Calculated properties

[r²SCAN] MnPd₆Pb (0001) surface (R-3m, no. 166): H₂S adsorption energy ΔE_ads in the molecular state from r2SCAN = -0.44 eV
[HSE] BaIr₂P₂ (P3₂21, no. 154): computed band gap Eg = 0.50 eV